HfTi3CN (Amm2), Zr substituting for Hf, 1 in 4 / PBEsol / cell parameter a: 3.120 Å / unit-cell edge length b: 6.982 Å / c-axis length: 7.302 Å / doped-site bond distance d_avg, averaged over the 3 nearest neighbours: 2.246 Å / change in average atomic volume: 0.354 %
RbRu2Ge2 (Fddd), (010) surface, 10.6 Å film / PBE / WF: 3.6 eV
monoclinic Bi3SbTe6 (Cm) / PBE0@PBE / calculated E_gap: 1.2 eV
corundum-type Ti2O3(0001) surface (R-3c), d_slab = 4.7 Å / LDA (remark: doubtful: it includes the strain energy of another functional's geometry) / γ_surf: 1.5 J m⁻²
CrFeCoZn (F-43m), (110) surface, 4.1 Å film / PBEsol / γ_surf: 2.0 J m⁻²
Li2Mg (Cmcm), (100) surface, 12.2 Å film / r²SCAN / WF: 3.4 eV
trigonal InGa3Se3S (P3m1), chlorine at the selenium position (ClSe) (site 3 of 3), 8.33% Cl-doped / PBE+D3(BJ) (remark: doubtful: the moment doesn't fit the electron count, so bands are partly filled on this k-mesh) / total magnetization of the cell: 0.583 μB / largest atomic spin magnetic moment: 0.031 μB
monoclinic Mg3ZnSe2S2 (Cm) / PBE / calculated E_gap: 2.3 eV